Simulation summary

tetragonal As$_{2}$LaPdRh (P4/nmm, tetragonal) | r2SCAN | ⟨V$_{Bader}$⟩(La) 21.1 Å3 | ⟨V$_{Bader}$⟩(Rh) 18.2 Å3 | ⟨V$_{Bader}$⟩(Pd) 18.8 Å3 | ⟨V$_{Bader}$⟩(As) 18.7 Å3
tetragonal Mg$_{3}$Zn$_{4}$Zr (P4/mmm, tetragonal) | r2SCAN | ⟨V$_{Bader}$⟩(Mg) 6.3 Å3 | ⟨V$_{Bader}$⟩(Zr) 17.3 Å3 | ⟨V$_{Bader}$⟩(Zn) 25.7 Å3
trigonal CrLaMnO$_{6}$ (P$\bar{3}$1c, trigonal) | r²SCAN+U | ⟨V$_{Bader}$⟩(La) 18.9 Å3 | ⟨V$_{Bader}$⟩(Mn) 6.5 Å3 | ⟨V$_{Bader}$⟩(Cr) 6.2 Å3 | ⟨V$_{Bader}$⟩(O) 13.0 Å3
Sr2Pd3PtAs4 (P-4m2) | r2SCAN | ⟨V$_{Bader}$⟩(Sr) 18.1 Å3 | ⟨V$_{Bader}$⟩(Pd) 19.8 Å3 | ⟨V$_{Bader}$⟩(Pt) 22.9 Å3 | ⟨V$_{Bader}$⟩(As) 20.4 Å3